Simulation summary

PBE gives orthorhombic In2GaAsSb2 (space group Imm2, no. 44) (uniaxial strain ∥ [010]: +2.25%) an energy relative to the unstrained cell of 3.085 meV/atom and a uniaxial stress, positive in tension of 1.391 GPa.
Buckingham (force field) gives anatase TiO2 (space group I41/amd) (+1% biaxial strain in the (001) plane) an energy relative to the unstrained cell of 3.009 meV/atom and a mean in-plane stress, positive in tension of 4.160 GPa.